DFT results

At the harmonic transition-state theory on rev-vdW-DF2 level, cyclo[CH(O)CHCHCHCHCH]_ad + O_ad → cyclo[CCHCH(O)CHCHCH]_ad + OH_ad on the (110) surface of W (remark: this method missed its lab check on barriers) shows a log10 of the forward rate constant in s⁻¹ at 200 °C, per site at unit coverages of -2.2, a log10 of the forward rate constant in s⁻¹ at 300 °C, per site at unit coverages of 0.5, a log10 of the forward rate constant in s⁻¹ at 400 °C, per site at unit coverages of 2.4 and a log10 of the reverse rate constant in s⁻¹ at 300 °C, per site at unit coverages of 7.0.
According to harmonic transition-state theory on optB88-vdW//rev-vdW-DF2, the reaction RhCl3* → RhCl2* + Cl* on Si-terminated MnP-type RhSi(011) (axes b < a < c) precovered with 7.6 CH3 per nm² (1.58 nm² of surface per periodic cell) (remark: the same calculation in rev-vdW-DF2 missed its lab check on clean surfaces' barriers; the layer rearranges into a higher form than its reference, and a lower one may exist; the search may have missed a lower arrangement of the layer; may be too fast, as any rise to the separated fragments isn't counted) has a base-10 logarithm of the forward reaction rate constant in s⁻¹ at 200 °C of 9.9, a base-10 logarithm of the forward reaction rate constant in s⁻¹ at 300 °C of 10.4, a base-10 logarithm of the forward reaction rate constant in s⁻¹ at 400 °C of 10.7 and a base-10 logarithm of the reaction probability per incident gas molecule at 300 °C, if not blocked by the layer of 0.0.
At the harmonic transition-state theory on optB88-vdW//rev-vdW-DF2 level, the reaction Al(CH3CH(CH2)CH3)2(hfac)* → Al(CH3CH(CH2)CH3)(hfac)* + CH3CH(CH2)CH3* on Al/Cu-terminated θ-CuAl2(101) (hfac: hexafluoroacetylacetonate) (remark: the same calculation in rev-vdW-DF2 missed its lab check on barriers; the surface itself rearranges; the barrier may be far too high, as the top wasn't joined to the reactant; no saddle, as the path falls straight to the products; further bonds break past the saddle) shows a base-10 logarithm of the forward reaction rate constant in s⁻¹ at 200 °C of 9.1, a base-10 logarithm of the forward reaction rate constant in s⁻¹ at 300 °C of 9.8 and a base-10 logarithm of the forward reaction rate constant in s⁻¹ at 400 °C of 10.2.
At the harmonic transition-state theory on r2SCAN+rVV10//rev-vdW-DF2 level, Ir(100): cyclo[C(O)CCHCHCHCH]* → cyclo[C(O)CCCHCHCH]* + H* (remark: the same calculation in rev-vdW-DF2 missed its lab check on barriers) shows a base-10 logarithm of the forward reaction rate constant in s⁻¹ at 200 °C of 8.3, a base-10 logarithm of the forward reaction rate constant in s⁻¹ at 300 °C of 9.2, a base-10 logarithm of the forward reaction rate constant in s⁻¹ at 400 °C of 9.9 and a log10 of the reverse rate constant in s⁻¹ at 300 °C, per site at unit coverages of 7.0.
According to harmonic transition-state theory on rev-vdW-DF2, the decomposition of CoCl2* to CoCl* + Cl* over silicon-terminated CoSi2(111) with preadsorbed hydrogen (10.8 atoms/nm²) (1.12 nm² of surface per periodic cell) (remark: this method missed its lab check on clean surfaces' barriers) has a base-10 logarithm of the forward reaction rate constant in s⁻¹ at 200 °C of 1.5, a base-10 logarithm of the forward reaction rate constant in s⁻¹ at 300 °C of 3.5, a base-10 logarithm of the forward reaction rate constant in s⁻¹ at 400 °C of 4.8, a log10 of the reverse rate constant in s⁻¹ at 300 °C, per site at unit coverages of -0.1 and a base-10 logarithm of the reaction probability per incident gas molecule at 300 °C, if not blocked by the layer of 0.0.
At the harmonic transition-state theory on rev-vdW-DF2 level, the reaction SiHCl3* → SiCl3* + H* on Si-terminated tetragonal WSi2(112) precovered with 9.6 CO per nm² (1.24 nm² cell) (remark: this method missed its lab check on clean surfaces' barriers; the surface itself rearranges; the layer rearranges into a lower form than its reference; the layer has a lower arrangement that the search missed; the barrier may be far too high, as the path may not begin at the reactant's lowest pose; the saddle has no imaginary mode on a rigid slab; a structure isn't fully relaxed; counts from the reactant's rearranged layer; the top may be too high, as its layer is in a higher form than the reactant's; the search may have missed a lower arrangement of the layer; may include a further rebuilding of the surface; the layer is metastable; the saddle is mainly another motion than the bond's breaking; may be too fast, as any rise to the separated fragments isn't counted) shows a base-10 logarithm of the forward reaction rate constant in s⁻¹ at 200 °C of -4.2, a base-10 logarithm of the forward reaction rate constant in s⁻¹ at 300 °C of -1.3 and a base-10 logarithm of the forward reaction rate constant in s⁻¹ at 400 °C of 0.7.
According to harmonic transition-state theory on r2SCAN+rVV10//rev-vdW-DF2, the reaction AlH(EtCp)* → AlH* + (EtCp)* on Al-terminated NiAl(100) (remark: the same calculation in rev-vdW-DF2 missed its lab check on barriers; an adsorbate's ring lies on the surface, and has nearly left its metal; the barrier may be far too high, as the path may not begin at the reactant's lowest pose; no saddle, as the path falls straight to the products) has a base-10 logarithm of the forward reaction rate constant in s⁻¹ at 200 °C of 7.3, a base-10 logarithm of the forward reaction rate constant in s⁻¹ at 300 °C of 8.4 and a base-10 logarithm of the forward reaction rate constant in s⁻¹ at 400 °C of 9.2.
According to harmonic transition-state theory on RPBE//rev-vdW-DF2, the reaction Cu(hfac)2* + O* → Cu(hfac)* + CF3C(O)2CHC(CF3)O* on Cu(111) (hfac: hexafluoroacetylacetonate) (remark: only an estimate, as no saddle converged) has a log10 of the forward rate constant in s⁻¹ at 200 °C, per site at unit coverages of -6.8, a log10 of the forward rate constant in s⁻¹ at 300 °C, per site at unit coverages of -3.6, a log10 of the forward rate constant in s⁻¹ at 400 °C, per site at unit coverages of -1.3 and a log10 of the reverse rate constant in s⁻¹ at 300 °C, per site at unit coverages of -0.9.
At the harmonic transition-state theory on r2SCAN+rVV10//rev-vdW-DF2 level, the reaction Hf(N(CH3)2)4(NH)* → Hf(HN(CH3)2)(N(CH3)2)3N* on Hf/N-terminated HfN(100) (remark: the same calculation in rev-vdW-DF2 missed its lab check on barriers) shows a base-10 logarithm of the forward reaction rate constant in s⁻¹ at 200 °C of -4.4, a base-10 logarithm of the forward reaction rate constant in s⁻¹ at 300 °C of -1.6, a base-10 logarithm of the forward reaction rate constant in s⁻¹ at 400 °C of 0.4 and a log10 kb(300 °C) in s⁻¹, backward reaction of 6.2.
At the harmonic transition-state theory on RPBE//rev-vdW-DF2 level, the reaction CH3O* → CH3* + O* on Al-terminated Ni2Al3(10-11) shows a base-10 logarithm of the forward reaction rate constant in s⁻¹ at 200 °C of -3.1, a base-10 logarithm of the forward reaction rate constant in s⁻¹ at 300 °C of -0.1, a base-10 logarithm of the forward reaction rate constant in s⁻¹ at 400 °C of 2.0 and a log10 of the reverse rate constant in s⁻¹ at 300 °C, per site at unit coverages of -13.9.
At the harmonic transition-state theory on rev-vdW-DF2 level, the reaction H2O2* + Cl* → OOH* + HCl* on Rh(111) precovered with 6.0 Cl per nm² (1.01 nm² cell) (remark: this method missed its lab check on clean surfaces' barriers; an adsorbed state may be short-lived; only an estimate, as no saddle converged) shows a log10 of the forward rate constant in s⁻¹ at 200 °C, per site at unit coverages of 3.3, a log10 of the forward rate constant in s⁻¹ at 300 °C, per site at unit coverages of 4.7, a log10 of the forward rate constant in s⁻¹ at 400 °C, per site at unit coverages of 5.7 and a log10 of the reverse rate constant in s⁻¹ at 300 °C, per site at unit coverages of 12.7.
According to harmonic transition-state theory on r2SCAN+rVV10//rev-vdW-DF2, the reaction SiCl4* → SiCl3* + Cl* on Ru/Si-terminated CsCl-type RuSi(110) precovered with 14.4 Si per nm² (0.97 nm² cell) (remark: the same calculation in rev-vdW-DF2 missed its lab check on clean surfaces' barriers; DFT didn't follow the whole path) has a base-10 logarithm of the forward reaction rate constant in s⁻¹ at 200 °C of 0.7, a base-10 logarithm of the forward reaction rate constant in s⁻¹ at 300 °C of 2.7, a base-10 logarithm of the forward reaction rate constant in s⁻¹ at 400 °C of 4.2 and a log10 of the reactive sticking probability at 300 °C of -9.5.
According to harmonic transition-state theory on rev-vdW-DF2, the reaction CH3OH* → CH3* + OH* on Ru(0001) precovered with 3.1 Me-amd per nm² (1.59 nm² cell, Me-amd: N,N'-dimethylacetamidinate) (remark: this method missed its lab check on clean surfaces' barriers; the barrier may be too low, as DFT didn't follow the whole path) has a base-10 logarithm of the forward reaction rate constant in s⁻¹ at 200 °C of -3.2, a base-10 logarithm of the forward reaction rate constant in s⁻¹ at 300 °C of -0.6, a base-10 logarithm of the forward reaction rate constant in s⁻¹ at 400 °C of 1.3, a log10 of the reverse rate constant in s⁻¹ at 300 °C, per site at unit coverages of -6.1 and a base-10 logarithm of the reaction probability per incident gas molecule at 300 °C, if not blocked by the layer of -13.6.
At the harmonic transition-state theory on RPBE//rev-vdW-DF2 level, the reaction Mo(CH2CHCH2)Cp(CO)2* → Mo(CH2CHCH2)(CO)2* + (Cp)* on Mo(321) precovered with 10.8 NH per nm² (1.67 nm² of surface per periodic cell) (remark: an adsorbed state may be short-lived; it may split as it lands; the path may rise further; only an estimate, as no saddle converged; may be too fast, as any rise to the separated fragments isn't counted; the reactant is unbound in this method, so this means little) shows a base-10 logarithm of the forward reaction rate constant in s⁻¹ at 200 °C of -17.0, a base-10 logarithm of the forward reaction rate constant in s⁻¹ at 300 °C of -11.9 and a base-10 logarithm of the forward reaction rate constant in s⁻¹ at 400 °C of -8.3.
At the harmonic transition-state theory on r2SCAN+rVV10//rev-vdW-DF2 level, the reaction ZrF2* + H* → ZrF* + HF* on Al-terminated D023-ZrAl3(110) (remark: the same calculation in rev-vdW-DF2 missed its lab check on barriers; the saddle is only one stage's, and another may be higher; DFT didn't follow the whole path) shows a log10 of the forward rate constant in s⁻¹ at 200 °C, per site at unit coverages of -11.8, a log10 of the forward rate constant in s⁻¹ at 300 °C, per site at unit coverages of -7.3, a log10 of the forward rate constant in s⁻¹ at 400 °C, per site at unit coverages of -4.2 and a log10 of the reverse rate constant in s⁻¹ at 300 °C, per site at unit coverages of 11.4.
At the harmonic transition-state theory on RPBE//rev-vdW-DF2 level, the reaction TiCpCl* → Ti(Cp)* + Cl* on Si/Ti-terminated Ti5Si3(0001) (remark: the program warned about an electronic state) shows a base-10 logarithm of the forward reaction rate constant in s⁻¹ at 200 °C of 11.3, a base-10 logarithm of the forward reaction rate constant in s⁻¹ at 300 °C of 11.7, a base-10 logarithm of the forward reaction rate constant in s⁻¹ at 400 °C of 11.9 and a log10 of the reverse rate constant in s⁻¹ at 300 °C, per site at unit coverages of 1.9.
At the harmonic transition-state theory on RPBE//rev-vdW-DF2 level, the reaction Ti(CH3NCH2)(N(CH3)2)2(Cp)* → Ti(N(CH3)2)2(Cp)* + CH3NCH2* on Si/Ti-terminated C54-TiSi2(131) (axes a < b < c) (remark: a bond is so stretched that an adsorbate may be little more than its pieces; the barrier may be too low, as DFT didn't follow the whole path; an earlier saddle may be higher) shows a base-10 logarithm of the forward reaction rate constant in s⁻¹ at 200 °C of 8.6, a base-10 logarithm of the forward reaction rate constant in s⁻¹ at 300 °C of 9.2 and a base-10 logarithm of the forward reaction rate constant in s⁻¹ at 400 °C of 9.7.
According to harmonic transition-state theory on r2SCAN+rVV10//rev-vdW-DF2, the reaction Ti(CH3)2Cp2* + H* → Ti(CH3)Cp2* + CH4* on N/Ti-terminated TiN(100) (remark: the same calculation in rev-vdW-DF2 missed its lab check on barriers) has a log10 of the forward rate constant in s⁻¹ at 200 °C, per site at unit coverages of 3.2, a log10 of the forward rate constant in s⁻¹ at 300 °C, per site at unit coverages of 4.9, a log10 of the forward rate constant in s⁻¹ at 400 °C, per site at unit coverages of 6.0 and a log10 of the reverse rate constant in s⁻¹ at 300 °C, per site at unit coverages of -8.5.
According to harmonic transition-state theory on optB88-vdW//rev-vdW-DF2, scission of surface-bound CNH2 into surface-bound NH2 and a carbon adatom on the Al/Ru termination of RuAl(110) (remark: the same calculation in rev-vdW-DF2 missed its lab check on barriers) has a base-10 logarithm of the forward reaction rate constant in s⁻¹ at 200 °C of 0.5, a base-10 logarithm of the forward reaction rate constant in s⁻¹ at 300 °C of 2.6, a base-10 logarithm of the forward reaction rate constant in s⁻¹ at 400 °C of 4.1 and a log10 of the reverse rate constant in s⁻¹ at 300 °C, per site at unit coverages of 3.2.
At the harmonic transition-state theory on optB88-vdW//rev-vdW-DF2 level, the elementary step *MoOI2 → *MoI2 + *O on tetragonal-phase MoSi2(110) with mixed Mo/Si termination (remark: the same calculation in rev-vdW-DF2 missed its lab check on barriers) shows a base-10 logarithm of the forward reaction rate constant in s⁻¹ at 200 °C of 2.2, a base-10 logarithm of the forward reaction rate constant in s⁻¹ at 300 °C of 4.2, a base-10 logarithm of the forward reaction rate constant in s⁻¹ at 400 °C of 5.5 and a log10 of the reverse rate constant in s⁻¹ at 300 °C, per site at unit coverages of 7.7.
According to harmonic transition-state theory on r2SCAN+rVV10//rev-vdW-DF2, loss of one H from BH2OC(CH3)(CHC(CH3)(O))* to form BHOC(CH3)(CHC(CH3)(O))* and H* on nickel (111) (remark: the same calculation in rev-vdW-DF2 missed its lab check on barriers; a lower, chelated state may have been missed) has a base-10 logarithm of the forward reaction rate constant in s⁻¹ at 200 °C of 12.2, a base-10 logarithm of the forward reaction rate constant in s⁻¹ at 300 °C of 12.4 and a base-10 logarithm of the forward reaction rate constant in s⁻¹ at 400 °C of 12.6.
According to harmonic transition-state theory on r2SCAN+rVV10//rev-vdW-DF2, the reaction Si2Cl6* → SiCl2SiCl3* + Cl* on Si-terminated IrSi(011) (axes b < a < c) precovered with 2.5 CH2CHCH2 per nm² (1.57 nm² of surface per periodic cell) (remark: the same calculation in rev-vdW-DF2 missed its lab check on clean surfaces' barriers; the barrier may be too high, as the path starts above the reactants' lowest state; may be too fast, as any rise to the separated fragments isn't counted) has a base-10 logarithm of the forward reaction rate constant in s⁻¹ at 200 °C of -0.8, a base-10 logarithm of the forward reaction rate constant in s⁻¹ at 300 °C of 1.5, a base-10 logarithm of the forward reaction rate constant in s⁻¹ at 400 °C of 3.1 and a base-10 logarithm of the reaction probability per incident gas molecule at 300 °C, if not blocked by the layer of -10.9.
According to harmonic transition-state theory on rev-vdW-DF2, the reaction Co(acac)3* → Co(CH3C(O)CHC(CH2)O)(acac)2* + H* on Co/Si-terminated CoSi(100) precovered with 1.3 acac per nm² (1.56 nm² cell, acac: acetylacetonate) (remark: this method missed its lab check on clean surfaces' barriers; may be too fast, as any rise to the separated fragments isn't counted) has a base-10 logarithm of the forward reaction rate constant in s⁻¹ at 200 °C of 2.1, a base-10 logarithm of the forward reaction rate constant in s⁻¹ at 300 °C of 3.3 and a base-10 logarithm of the forward reaction rate constant in s⁻¹ at 400 °C of 4.2.
At the harmonic transition-state theory on RPBE//rev-vdW-DF2 level, the COOH* → CO2* + H* step on ZrSi2(021) with Si termination and axes c < a < b shows a base-10 logarithm of the forward reaction rate constant in s⁻¹ at 200 °C of 4.5, a base-10 logarithm of the forward reaction rate constant in s⁻¹ at 300 °C of 5.9, a base-10 logarithm of the forward reaction rate constant in s⁻¹ at 400 °C of 6.8 and a log10 of the reverse rate constant in s⁻¹ at 300 °C, per site at unit coverages of 5.3.